Sr3Ru2Ge7 (Cmmm) was studied in r2SCAN meta-GGA, where its Ru 4d orbital occupancy per atom equals 7.6, its E_F-referenced center of mass of the occupied Ru 4d partial DOS equals -2.39 eV, its Ge 4s orbital occupancy per atom equals 1.6, its E_F-referenced center of mass of the occupied Ge 4s partial DOS equals -8.32 eV, its Ge 4p orbital occupancy per atom equals 2.8 and its E_F-referenced center of mass of the occupied Ge 4p partial DOS equals -2.56 eV.
Within r2SCAN+rVV10, Ti4OS8Cl6 (C2/c) is found to have a Cl 3p orbital occupancy per atom of 5.4 and an occupied Cl 3p band centre relative to the VBM of -2.22 eV.